formula	space group	system	theory	work function φ [eV]
Zn₄Pt₂Pr	P4₂/mnm	(310) face	r2SCAN	3.71
Sc2ZrO	Cmmm	(110) surface	r2SCAN	3.52